Computed values

When Ir2Mg4GeSi (No. 187) is calculated with DFT-PBEsol, the c33 is 151.0 GPa, the c44 is 67.71 GPa, the Poisson's ratio (Voigt–Reuss–Hill average) is 0.251, the longitudinal wave speed c_L in a polycrystal is 5.327 km/s, the transverse sound velocity v_t of the polycrystalline aggregate is 3.072 km/s and the Debye temperature (elastic) is 396.3 K.
We ran DFT-PBEsol on Zn4Pt5W (No. 123) and found that its c33 is 277.2 GPa, its c44 is 94.45 GPa, its Poisson's ratio (Voigt–Reuss–Hill average) is 0.319, its longitudinal wave speed c_L in a polycrystal is 4.498 km/s, its transverse sound velocity v_t of the polycrystalline aggregate is 2.318 km/s and its Debye temperature (elastic) is 319.0 K.
When Bi2La3Te (No. 164) is calculated with DFT-PBEsol, the c33 is 75.47 GPa, the c44 is 48.28 GPa, the Poisson's ratio (Voigt–Reuss–Hill average) is 0.277, the longitudinal wave speed c_L in a polycrystal is 3.493 km/s, the transverse sound velocity v_t of the polycrystalline aggregate is 1.940 km/s and the Debye temperature (elastic) is 197.8 K.
When Co2Mo (No. 194) is calculated with DFT-PBEsol, the c33 is 531.8 GPa, the c44 is 106.5 GPa, the Poisson's ratio (Voigt–Reuss–Hill average) is 0.299, the longitudinal wave speed c_L in a polycrystal is 6.881 km/s, the transverse sound velocity v_t of the polycrystalline aggregate is 3.685 km/s and the Debye temperature (elastic) is 541.8 K.
When In4Ag2PdLa (No. 166) is calculated with DFT-PBEsol, the c33 is 85.92 GPa, the c44 is 24.17 GPa, the Poisson's ratio (Voigt–Reuss–Hill average) is 0.371, the longitudinal wave speed c_L in a polycrystal is 3.463 km/s, the transverse sound velocity v_t of the polycrystalline aggregate is 1.569 km/s and the Debye temperature (elastic) is 188.8 K.
When Ru3ZnSi2 (P4/mmm) is calculated with DFT-PBEsol, the c33 is 361.5 GPa, the c44 is 97.63 GPa, the Poisson's ratio (Voigt–Reuss–Hill average) is 0.304, the longitudinal wave speed c_L in a polycrystal is 6.444 km/s, the transverse sound velocity v_t of the polycrystalline aggregate is 3.421 km/s and the Debye temperature (elastic) is 488.8 K.
When Mn4WNb (No. 164) is calculated with DFT-PBEsol, the c33 is 460.9 GPa, the c44 is 94.03 GPa, the Poisson's ratio (Voigt–Reuss–Hill average) is 0.346, the longitudinal wave speed c_L in a polycrystal is 6.219 km/s, the transverse sound velocity v_t of the polycrystalline aggregate is 3.020 km/s and the Debye temperature (elastic) is 437.1 K.
We ran DFT (r2SCAN) on GaIr2Ca2Ge (No. 99) and found that its c33 is 93.84 GPa, its c44 is 36.81 GPa, its Poisson's ratio (Voigt–Reuss–Hill average) is 0.234, its longitudinal wave speed c_L in a polycrystal is 4.152 km/s, its transverse sound velocity v_t of the polycrystalline aggregate is 2.446 km/s and its Debye temperature (elastic) is 294.2 K.
When La3In2Ga (P-3m1) is calculated with DFT-PBEsol, the c33 is 112.9 GPa, the c44 is 21.24 GPa, the Poisson's ratio (Voigt–Reuss–Hill average) is 0.316, the longitudinal wave speed c_L in a polycrystal is 3.502 km/s, the transverse sound velocity v_t of the polycrystalline aggregate is 1.815 km/s and the Debye temperature (elastic) is 198.5 K.
We ran DFT-PBEsol on Ti5Ru4Al (P4/mmm) and found that its c33 is 259.6 GPa, its c44 is 97.26 GPa, its Poisson's ratio (Voigt–Reuss–Hill average) is 0.287, its longitudinal wave speed c_L in a polycrystal is 6.530 km/s, its transverse sound velocity v_t of the polycrystalline aggregate is 3.568 km/s and its Debye temperature (elastic) is 486.7 K.
We ran DFT (LDA) on SnScTe (No. 129) and found that its c33 is 125.9 GPa, its c44 is 29.99 GPa, its Poisson's ratio (Voigt–Reuss–Hill average) is 0.255, its longitudinal wave speed c_L in a polycrystal is 4.351 km/s, its transverse sound velocity v_t of the polycrystalline aggregate is 2.494 km/s and its Debye temperature (elastic) is 288.1 K.
When Pt4Rh7Ru (No. 164) is calculated with DFT-PBEsol, the c33 is 522.4 GPa, the c44 is 125.3 GPa and the Poisson's ratio (Voigt–Reuss–Hill average) is 0.294.
We ran DFT-PBEsol on NbLa6O12 (No. 148) and found that its c33 is 229.5 GPa, its c44 is 47.08 GPa, its Poisson's ratio (Voigt–Reuss–Hill average) is 0.330, its longitudinal wave speed c_L in a polycrystal is 5.709 km/s, its transverse sound velocity v_t of the polycrystalline aggregate is 2.875 km/s and its Debye temperature (elastic) is 383.5 K.
We ran DFT-PBEsol on Ga4Ag2PdBa (No. 166) and found that its c33 is 89.77 GPa, its c44 is 22.96 GPa, its Poisson's ratio (Voigt–Reuss–Hill average) is 0.360, its longitudinal wave speed c_L in a polycrystal is 3.498 km/s, its transverse sound velocity v_t of the polycrystalline aggregate is 1.635 km/s and its Debye temperature (elastic) is 201.4 K.
When Sn2AgPdLa (No. 129) is calculated with DFT-PBEsol, the c33 is 125.7 GPa, the c44 is 33.38 GPa, the Poisson's ratio (Voigt–Reuss–Hill average) is 0.350, the longitudinal wave speed c_L in a polycrystal is 3.937 km/s, the transverse sound velocity v_t of the polycrystalline aggregate is 1.889 km/s and the Debye temperature (elastic) is 222.8 K.
We ran DFT-PBEsol on SnMgRb2Te4 (No. 121) and found that its c33 is 46.52 GPa, its c44 is 8.99 GPa, its highest Gamma-point phonon wavenumber of the calculated cell is 246.8 1/cm, its Poisson's ratio (Voigt–Reuss–Hill average) is 0.258, its longitudinal wave speed c_L in a polycrystal is 2.548 km/s and its transverse sound velocity v_t of the polycrystalline aggregate is 1.455 km/s.